Computed values

high-temperature clinoenstatite (MgSiO3) (space group C2/c), Li on Mg's site, site 4e at 0 0.74 0.25
functional: r2SCAN with HSE06 band edges
remark: further charges may be stable
unpaired electron count at charge 0: 1
unpaired electron count at charge -1: 0.00

alpha-quartz silica, pair made of Si-site Ga and O-site S
functional: r2SCAN
(2+/+) defect level above the top of the valence band: 0.51 eV
(+/0) defect level above the top of the valence band: 1.15 eV
(0/-) defect level above the top of the valence band: 2.06 eV

In₂Li₂Se₆Si (space group Cc), interstitial H atom
functional: HSE06
(+/-) defect level above the top of the valence band: 2.05 eV
(+/-) defect level below the bottom of the conduction band: 0.40 eV

europium hexaboride (EuB₆) (space group Pm-3m), (1 0 0) face, terminated by half a plane of Eu, with B beneath
functional: r2SCAN
surface energy: 2.59 J m-2